DFT results

formula	theory	net magnetic moment [μB/atom]
L12 AlZr3	rVV10	0.00